Simulation summary

Within PBEsol+DMFT, a substitutional In impurity at the Ga site in Mn2ZnGa in #123 (1 in 8) is found to have a largest persistent d-electron local moment in the paramagnet of 3.124 μ_B and an instantaneous d-shell moment (maximum over sites) of 3.361 μ_B.